DFT results

ruthenium adatom on rhodium (100)
functional: r²SCAN+rVV10
remark: functionals disagree on its spin
nearest Rh neighbor distance in the transition-state geometry of the most favorable hop: 2.32 Å
height above the topmost atom of the clean surface at the saddle point of the lowest-barrier hop: 1.81 Å
atoms-in-molecules (AIM) charge at the saddle point of the minimum-barrier hop: 0.25 e
adatom spin moment magnitude (Hirshfeld) at the lowest-barrier hopping saddle point: 2.49 μ_B